Computed values

RuTi (Pm3̄m), Mo in solid solution, rich limits from the elemental reference phases or the onset of spontaneous vacancy formation, neglecting secondary compound phases; optB86b-vdW on r2SCAN geometries (remark: the same calculation in r2SCAN missed its lab check; this route is in doubt); equilibrium Ea for Ru-vacancy-assisted diffusion from the ground-state site, Ru-rich 7.24 eV; equilibrium activation energy Q for diffusion via Ru vacancies in the Ti-rich limit, measured from its lowest-energy site 5.32 eV
AlRu (Pm3̄m), Au in solid solution, rich limits from the elemental reference phases or the onset of spontaneous vacancy formation, neglecting secondary compound phases; r²SCAN (remark: this method missed its lab check; this route is in doubt); equilibrium Ea for Ru-vacancy-assisted diffusion from the ground-state site, Ru-rich 3.95 eV; equilibrium activation energy Q for diffusion via Al vacancies in the Ru-rich limit, measured from its lowest-energy site 6.98 eV; equilibrium activation energy Q for diffusion via Ru vacancies in the Al-rich limit, measured from its lowest-energy site 2.52 eV; equilibrium Ea for Al-vacancy-assisted diffusion from the ground-state site, Al-rich 11.24 eV